Task: estimate the HSE06 on r²SCAN+rVV10 geometries result for Lu-doped wurtzite AlN with Lu on 16.7% of cation sites ((0001) film, εxx = εyy = 0%, single SQS cell (Al40Lu8N48), lowest unconstrained switching pathway found, 48 f.u. switched).
Answer: computed bandgap energy (at the transition state) 4.3 eV

Task: estimate the r²SCAN-D4//ωB97X-D3(BJ) result for the gas-phase dissociative ionization e⁻ + Mo(NCMe)2 → Mo(NCMe)⁺ (rearranged) + MeCN + 2 e⁻ (NCMe: acetonitrile) (remark: not checked against measurements; an electronic state is unsure).
Answer: reaction threshold energy from thermochemistry at 0 K 6.19 eV

Q: What does LDA give for monoclinic (P21/c) HfO2 with C on 3.12% of the cation sites (stress-free, one quasi-random Hf31CO64 cell)?
A: The tr(ε^S)/3 (static, relative) is 16.7, the lowest principal static dielectric constant at constant strain is 14.3, the intermediate principal value of the clamped static dielectric tensor is 17.4 and the largest principal low-frequency dielectric constant, clamped (fixed strain) is 18.5.

Task: estimate the harmonic transition-state theory on RPBE//rev-vdW-DF2 result for the reaction Ni(iPr-dad)2* → Ni(iPr-dad)* + iPr-dad* on Ni/Si-terminated NiSi(111) (iPr-dad: 1,4-diisopropyl-1,4-diazabutadiene) (remark: the path may rise further; only an estimate, as no saddle converged; the reactant is unbound in this method, so this means little).
Answer: log10 of the rate constant of the forward reaction in s⁻¹ at 200 °C 8.4, log10 of the rate constant of the forward reaction in s⁻¹ at 300 °C 9.0 and log10 of the rate constant of the forward reaction in s⁻¹ at 400 °C 9.5

Task: estimate the r²SCAN + SOC + Boltzmann transport with a constant mean free path result for Heusler Cu2InTi [#225] (r2SCAN lattice parameters and atomic positions) (remark: the same calculation in r2SCAN missed its lab check).
Answer: ordinary Hall coefficient for ωcτ ≪ 1 at 295 K (RH < 0 for electrons) -2.25 ×10⁻¹⁰ m³/C

Q: What does ωB97M-V//PBE0-D3(BJ) in PySCF give for the gas-phase reaction WOBr4 + SiH4 → W(O)HBr3 + SiH3Br (remark: not checked against measurements)?
A: The enthalpy of reaction at 298 K is -21.0 kJ mol⁻¹.

Q: What does r²SCAN give for fluorine interstitial migration in CuAl2 (copper dialuminide) [#140] (at the highest-energy transition state for diffusion along [001], F coordinated by 4 Al)?
A: The minimum F-Al distance is 2.10 Å, the distance between the F atom and the closest Al site of the perfect lattice is 1.81 Å and the site-to-site distance d for the F jump is 2.40 Å.

Q: What does r²SCAN+rVV10//rev-vdW-DF2 give for MoF on Si-terminated tetragonal MoSi2(112) in the presence of preadsorbed fluorine (12.1 × 10¹⁴ atoms/cm²) (cell cross-section 1.24 nm^2) (remark: the same calculation in rev-vdW-DF2 missed its lab check on clean surfaces; the surface itself rearranges; an adsorbed state may be short-lived; may include a further rebuilding of the surface)?
A: The change in adsorption energy relative to the clean surface (positive = weaker binding) is 0.82 eV.

Q: What does r²SCAN give for missing O atom near the interface of amorphous HfO2 with amorphous In3GaZn2O8 (2.9 Å into the amorphous In3GaZn2O8 from interface 1, total charge 0, reaction: the O vacancy + H2 → 2 H on its cations) (remark: one path at one site in one model; not checked against measurements)?
A: The ETS − EFS is 1.16 eV.

Task: estimate the TASK result for N_O near the a-Al2O3/a-InGaZnO4 interface (2.5 angstroms inside the InGaZnO4 (amorphous) from interface 1) (remark: one site in one model; a nearby site is lower; a lower state of another sort isn't counted; includes a wider rearrangement of the stack; its depth differs with its charge; the same calculation in HSE06 missed its lab check).
Answer: (+3/+2) charge transition level above the a-InGaZnO4 VBM 1.36 eV

Task: estimate the PBEsol on r²SCAN geometries result for the γ-line for a rigid shift of 1/6[11-2] on the (111) plane of GaSb (gallium antimonide) [#216] (glide set, n = 2×10²⁰ cm⁻³) (remark: not checked against measurements).
Answer: unstable stacking energy, atoms relaxed only perpendicular to the fault plane 1074 mJ/m² and γ-surface energy at the full slip vector, atoms relaxed only perpendicular to the slip plane 48.3 mJ/m²

Task: estimate the ωB97M-V/C-PCM//B3LYP-D4 result for the conversion of HF and GeH2F(GeH3) to GeHF2(GeH3) and H2 in an aqueous medium (1 M undissociated species in pure water, implicit solvent only) (remark: checked against only a few measurements).
Answer: free energy of reaction ΔGr (T = 25 °C) -42.2 kJ mol⁻¹